DFT results

an optimally tuned hybrid (PBE-based, with a spin-orbit correction) predicts that Lu₂MoO₆ (lutetium molybdenum oxide) (C2/c) has a calculated band gap indirectness (E_dir − Eg) from the optimally tuned hybrid of 0.00 eV.
an optimally tuned hybrid (PBE-based, with a spin-orbit correction) gives Ba₃La₄O₉ (barium lanthanum oxide) (R3) a calculated band gap indirectness (E_dir − Eg) from the optimally tuned hybrid of 0.00 eV.
an optimally tuned hybrid (PBE-based, with a spin-orbit correction) predicts that LaY3S6 (P21/m) has a calculated band gap indirectness (E_dir − Eg) from the optimally tuned hybrid of 0.00 eV.
an optimally tuned hybrid (PBE-based, with a spin-orbit correction) predicts that zircon-type HfSiO₄ has a calculated band gap indirectness (E_dir − Eg) from the optimally tuned hybrid of 0.40 eV.